DFT results

According to r2SCAN, C on O's site next to N on O's site in α-quartz SiO2 (P3221) (charge 0, C1 symmetry, local vibrational mode: the highest of 2, in a phonon gap) (remark: its lab check passed, but had no case like this) has an isotope shift of the harmonic wavenumber (¹⁵N in place of ¹⁴N at the defect's N) of -2.8 cm-1, an isotope shift of the harmonic wavenumber (¹³C in place of ¹²C at the defect's C) of -2.4 cm-1 and an isotope shift of the harmonic wavenumber (¹⁸O in place of ¹⁶O at a nearby O) of -12.8 cm-1. At the r2SCAN level, the H–Pd complex (H$_{\mathrm{i}}$–Pd$_{\mathrm{Si}}$) in silicon-I (charge +1, Cs symmetry, local vibrational mode: the 2nd highest of 2, mainly a stretch of Si-H) (remark: less sure, as it changed much in a smaller cell) shows an isotope shift of the harmonic wavenumber (D in place of the defect's H) of -375.4 cm-1, a harmonic H/D wavenumber ratio (D in place of the defect's H) of 1.385 and an isotope shift of the harmonic wavenumber (³⁰Si in place of ²⁸Si at a Si 1.63 Å from the defect's H) of -1.7 cm-1. At the r2SCAN level, the O–Si complex (O$_{\mathrm{i}}$–Si$_{\mathrm{Ga}}$) in IGZO (InGaZnO$_4$) (P2/m, #10) (Ga and Zn ordered in rows, charge +1, C1 but nearly Cs symmetry, local vibrational mode: the 4th highest of 4, mainly a stretch of Si-O) (remark: its lab check passed, but had no case like this) shows an isotope shift of the harmonic wavenumber (¹⁸O in place of ¹⁶O at the defect's O) of -6.6 cm-1 and an isotope shift of the harmonic wavenumber (³⁰Si in place of ²⁸Si at the defect's Si) of -0.7 cm-1. According to r2SCAN, C on the Si site (CSi) in 3C-silicon carbide (3C polytype, charge 0, Td symmetry, local vibrational mode: the 2nd highest of 2, 3-fold degenerate, in a phonon gap) (remark: its lab check passed, but had no case like this) has an isotope shift of the harmonic wavenumber (¹³C in place of ¹²C at the defect's C) of -3.5 cm-1. According to r2SCAN, the Cu–Si complex (Cu$_{\mathrm{i}}$–Si$_{\mathrm{Hf}}$) in m-hafnium oxide (charge -1, C1 symmetry, local vibrational mode: the highest of 2, mainly a stretch of O-Si) (remark: its lab check passed, but had no case like this; may lie within the host's longitudinal optical band) has an isotope shift of the harmonic wavenumber (³⁰Si in place of ²⁸Si at the defect's Si) of -4.8 cm-1. At the r2SCAN level, the H–Mg complex (H$_{\mathrm{i}}$–Mg$_{\mathrm{B}}$) in h-boron nitride (P6$_3$/mmc, #194) (at the measured lattice, charge 0, Cs symmetry, local vibrational mode: the only one, mainly a stretch of N-H) shows an isotope shift of the harmonic wavenumber (D in place of the defect's H) of -899.8 cm-1, a harmonic H/D wavenumber ratio (D in place of the defect's H) of 1.367 and an isotope shift of the harmonic wavenumber (¹⁵N in place of ¹⁴N at an N 1.02 Å from the defect's H) of -7.4 cm-1. At the r2SCAN level, the C–C complex (CSi–CN) in β-silicon nitride (charge +2, C1 but nearly Cs symmetry, local vibrational mode: the 2nd highest of 3) shows an isotope shift of the harmonic wavenumber (¹³C in place of ¹²C at both of the defect's C) of -30.2 cm-1. At the r2SCAN level, N replacing O (NO) in hafnium silicate (HfSiO$_4$) (I4$_1$/amd, #141) (charge -1, Cs symmetry, local vibrational mode: the highest of 2, mainly a stretch of Si-N) (remark: its lab check passed, but had no case like this; may lie within the host's longitudinal optical band) shows an isotope shift of the harmonic wavenumber (³⁰Si in place of ²⁸Si at a Si 1.65 Å from the defect's N) of -5.2 cm-1. At the r2SCAN level, N on Se's site next to Ta on W's site in 2H-WSe2 (P63/mmc) (2H polytype, at the measured lattice, charge -1, Cs symmetry, local vibrational mode: the 3rd highest of 4) shows an isotope shift of the harmonic wavenumber (¹⁵N in place of ¹⁴N at the defect's N) of -18.1 cm-1. According to r2SCAN, the H–Si complex (H$_{\mathrm{i}}$–Si$_{\mathrm{Al}}$) in α-alumina (R$\bar{3}$c, #167) (charge -1, C3 symmetry, local vibrational mode: the highest of 2, mainly a stretch of Si-H) (remark: rough, as the stretch pulls hard on its neighbours) has an isotope shift of the harmonic wavenumber (D in place of the defect's H) of -806.1 cm-1 and a harmonic H/D wavenumber ratio (D in place of the defect's H) of 1.398. According to r2SCAN, the H–C complex (H$_{\mathrm{i}}$–C$_{\mathrm{O}}$) in beta-gallium oxide (C2/m, #12) (charge +3, at a 3-fold site of O, C1 but nearly Cs symmetry, local vibrational mode: the 3rd highest of 5, a bend or wag of H across its bond to C) has an isotope shift of the harmonic wavenumber (D in place of the defect's H) of -359.9 cm-1, a harmonic H/D wavenumber ratio (D in place of the defect's H) of 1.363 and an isotope shift of the harmonic wavenumber (¹³C in place of ¹²C at the defect's C) of -1.3 cm-1. According to r2SCAN, the N–Hf complex (NO–HfY) in cubic yttrium oxide (charge +1, C1 symmetry, local vibrational mode: the only one, mainly a stretch of Hf-N) (remark: its lab check passed, but had no case like this; may lie within the host's longitudinal optical band) has an isotope shift of the harmonic wavenumber (¹⁵N in place of ¹⁴N at the defect's N) of -7.9 cm-1. At the r2SCAN level, the Na–B complex (NaMg–BMg) in rock salt magnesium oxide (charge 0, Cs symmetry, local vibrational mode: the 4th highest of 4) (remark: its lab check passed, but had no case like this) shows an isotope shift of the harmonic wavenumber (¹⁰B in place of ¹¹B at the defect's B) of 21.7 cm-1. At the r2SCAN level, the Si–Nb complex (SiZr–NbZr) in baddeleyite (zirconia) (charge -1, C1 symmetry, local vibrational mode: the 2nd highest of 2, mainly a stretch of O-Si) (remark: its lab check passed, but had no case like this) shows an isotope shift of the harmonic wavenumber (³⁰Si in place of ²⁸Si at the defect's Si) of -7.3 cm-1 and an isotope shift of the harmonic wavenumber (¹⁸O in place of ¹⁶O at an O 1.65 Å from the defect's Si) of -28.5 cm-1. According to r2SCAN, the vacancy–N complex (VAs–NAs) in zinc blende gallium arsenide (charge -1, C1 symmetry, local vibrational mode: the 2nd highest of 3) has an isotope shift of the harmonic wavenumber (¹⁵N in place of ¹⁴N at the defect's N) of -14.6 cm-1. At the r2SCAN level, the O–Hf complex (O$_{\mathrm{i}}$–Hf$_{\mathrm{In}}$) in c-indium oxide (charge +1, C1 symmetry, local vibrational mode: the highest of 2, mainly a stretch of O-O) (remark: its lab check passed, but had no case like this) shows an isotope shift of the harmonic wavenumber (¹⁸O in place of ¹⁶O at the defect's O) of -24.7 cm-1 and an isotope shift of the harmonic wavenumber (¹⁸O in place of ¹⁶O at an O 1.48 Å from the defect's O) of -25.6 cm-1.